formula, case, theory, remark, result
the reaction SiIOH* → OH* + SiI* on Si-terminated Mo5Si3(110), -, optB88-vdW//rev-vdW-DF2, "the same calculation in rev-vdW-DF2 missed its lab check; the barrier may be too low, as DFT didn't follow the whole path", forward activation barrier from the adsorbed reactant 0.84 eV
decomposition of surface-bound HCOOH to surface-bound COOH and H on Mo(110) with 1.7 coadsorbed C₆H₆ per nm², periodic surface cell of 1.75 square nanometres, optB88-vdW//rev-vdW-DF2, "the same calculation in rev-vdW-DF2 missed its lab check on clean surfaces' barriers; the barrier may be too high, as the path starts above the reactants' lowest state", forward activation barrier from the adsorbed reactant 0.41 eV; reverse activation energy relative to the separately adsorbed products 0.85 eV
reaction TaCpN* → Ta(Cp)* + N* on N-terminated ε-TaN(10-11), -, r²SCAN+rVV10//rev-vdW-DF2, the same calculation in rev-vdW-DF2 missed its lab check; the saddle has no imaginary mode on a rigid slab, forward activation barrier from the adsorbed reactant 1.09 eV
Cl transfer from adsorbed SiClI₂ to the Ni/Si-terminated NiSi(010) surface (unit cell with b < a < c) to give SiI₂* and Cl*, -, optB88-vdW//rev-vdW-DF2, the same calculation in rev-vdW-DF2 missed its lab check, forward activation barrier from the adsorbed reactant 0.39 eV
reaction Ti(CH3)2Cp2* → Ti(CH3)2(Cp)* + (Cp)* on N/Ti-terminated TiN(100), -, RPBE//rev-vdW-DF2, "DFT didn't follow the whole path; the reactant is unbound in this method, so this means little", forward activation barrier from the adsorbed reactant 1.54 eV
the reaction Ru(dmpd)2* → Ru(dmpd)* + dmpd* on Ru(0001) precovered with 0.6 dmpd per nm², "1.59 nm² cell, dmpd: 2,4-dimethylpentadienyl", RPBE//rev-vdW-DF2, "the path may rise further; only an estimate, as no saddle converged; the reactant is unbound in this method, so this means little", forward activation barrier from the adsorbed reactant 1.19 eV
reaction SiH₄* → SiH₃* + H* on Si-terminated PtSi(011) (axes b < a < c) precovered with 6.3 Cl per nm², periodic surface cell of 1.58 square nanometres, r²SCAN+rVV10//rev-vdW-DF2, the same calculation in rev-vdW-DF2 missed its lab check on clean surfaces' barriers; the surface itself rearranges, forward activation barrier from the adsorbed reactant 0.38 eV; reverse activation energy relative to the separately adsorbed products 0.61 eV; ETS relative to the gas-phase reactant 0.20 eV
reaction Ni(CH2CHCH2)(Cp)* → Ni(Cp)* + CH2CHCH2* on Si-terminated NiSi2(111) precovered with 5.2 I per nm², periodic surface cell of 1.15 square nanometres, optB88-vdW//rev-vdW-DF2, the same calculation in rev-vdW-DF2 missed its lab check on clean surfaces' barriers, forward activation barrier from the adsorbed reactant 0.66 eV
scission of surface-bound CCHCCH(O)CH₂CH₂CC into surface-bound CCCH₂CH₂CH(C)O and CHC on Ir(100), -, rev-vdW-DF2, this method missed its lab check, forward activation barrier from the adsorbed reactant 1.43 eV
reaction iPr-amd* → CH3CH(CH3)NCCH3* + CH3CH(CH3)N* on Al/Cu-terminated η2-CuAl(001) (axes b < c < a), "iPr-amd: N,N'-diisopropylacetamidinate", optB88-vdW//rev-vdW-DF2, the same calculation in rev-vdW-DF2 missed its lab check, forward activation barrier from the adsorbed reactant 1.08 eV
surface reaction SiBr₃CH₃_ads → SiBr₂CH₃_ads + Br_ads on C54-type TiSi₂(131) terminated by both Si and Ti atoms (axis convention a < b < c), -, rev-vdW-DF2, this method missed its lab check, forward activation barrier from the adsorbed reactant 0.11 eV; ETS relative to the gas-phase reactant -1.05 eV
Si(CH₃)₂(OC(CH₃)(CHC(CH₃)(O)))* → Si(CH₃)(OC(CH₃)(CHC(CH₃)(O)))* + CH₃* on the Cu(111) surface, -, RPBE//rev-vdW-DF2, -, forward activation barrier from the adsorbed reactant 1.39 eV
reaction Al(CH3CH(CH2)CH3)2(acac)* → Al(CH3CH(CH2)CH3)2* + acac* on Al-terminated NiAl(100), acac: acetylacetonate, r²SCAN+rVV10//rev-vdW-DF2, "the same calculation in rev-vdW-DF2 missed its lab check; only an estimate, as no saddle converged", forward activation barrier from the adsorbed reactant 1.19 eV; ETS relative to the gas-phase reactant -2.58 eV
elementary step cyclo[CH₂CH₂CH₂CH₂CH]* → cyclo[CH₂CH₂CH₂CHCH]* + H* on the Pt(111) surface, -, RPBE//rev-vdW-DF2, -, forward activation barrier from the adsorbed reactant 0.62 eV
CH₃Cl* → CH₃* + Cl* on Rh(100), -, r²SCAN+rVV10//rev-vdW-DF2, the same calculation in rev-vdW-DF2 missed its lab check, forward activation barrier from the adsorbed reactant 0.65 eV; ETS relative to the gas-phase reactant -0.16 eV
dissociation of adsorbed SiHCl₃ into SiCl₃* and H* on the Ru/Si-terminated (110) surface of CsCl-type RuSi at a Cl precoverage of 7.2 nm⁻², periodic surface cell of 0.97 square nanometres, rev-vdW-DF2, "this method missed its lab check on clean surfaces' barriers; the layer rearranges into a higher form than its reference, and a lower one may exist; a lower path may have been missed; DFT didn't follow the whole path", forward activation barrier from the adsorbed reactant 0.98 eV; ETS relative to the gas-phase reactant 0.60 eV